First-principles data

Calculations on Lu substituting for Ti in MoSi2-type Ti2Pd in I4/mmm (1 in 18) with DFT-HSE06 yield a substitution energy of 0.72 eV.